According to DFT (r2SCAN), Fe3Co5 (space group P4/mmm) has a slope of ln(magnetic moment) vs. ln(volume) of 0.42 and a bulk modulus B of 197 GPa.
According to DFT (r2SCAN), CrTa2Se4 (space group C2/m) has a slope of ln(magnetic moment) vs. ln(volume) of 0.67 and a bulk modulus B of 81.8 GPa.
At the DFT (r2SCAN) level, ZrTi4S8 (space group R-3m) shows a slope of ln(magnetic moment) vs. ln(volume) of 6.94 and a bulk modulus B of 75.9 GPa.
At the DFT (r2SCAN) level, FePt6Ag (space group P4/mmm) shows a slope of ln(magnetic moment) vs. ln(volume) of 0.74 and a bulk modulus B of 232 GPa.
According to DFT (r2SCAN), Ti3Co5B2 (space group P4/mbm) has a slope of ln(magnetic moment) vs. ln(volume) of 2.05 and a bulk modulus B of 216 GPa.
According to DFT (r2SCAN), Fe3Rh2Pd (space group P4/mmm) has a slope of ln(magnetic moment) vs. ln(volume) of 0.26 and a bulk modulus B of 197 GPa.
According to DFT (r2SCAN), Rh2Pt8Zn (space group C2/m) has a slope of ln(magnetic moment) vs. ln(volume) of 21.1 and a bulk modulus B of 248 GPa.
According to DFT (r2SCAN), Ti3Co2In3 (space group P-62m) has a slope of ln(magnetic moment) vs. ln(volume) of 2.06 and a bulk modulus B of 121 GPa.